compound & symmetry & case & functional & bulk elastic modulus [GPa] & experiment \\
\hline
LiLuGe & P-62m, hexagonal & - & DFT-r2SCAN & 68 & - \\
KLi2GdAs2 & P-3m1, trigonal & - & DFT-r2SCAN & 35 & - \\
LaMnN2 & Pmmn, orthorhombic & - & DFT-r2SCAN & 164 & - \\
HfZrPd & P4/nmm, tetragonal & - & DFT-r2SCAN & 137 & - \\
Eu2Ni3Ir & P63/mmc, hexagonal & - & DFT-r2SCAN & 114 & - \\
Cu2PtCl6 & C2/m, monoclinic & - & r2SCAN+rVV10 & 23 & - \\
TaMn2 & Fd-3m, cubic & ISPIN = 1 & DFT-PBE & 260 & - \\
Ruddlesden-Popper SrLa2Al2O7 & - & - & DFT-r2SCAN & 177 & bulk modulus 137 GPa \\